With BLYP, we obtain for Y3GaO6 (R3) (remark: doubtful: it includes the strain energy of another functional's geometry) an energy of mixing from Ga2O3 and Y2O3 in the R-3c structure of 56.96 meV/atom.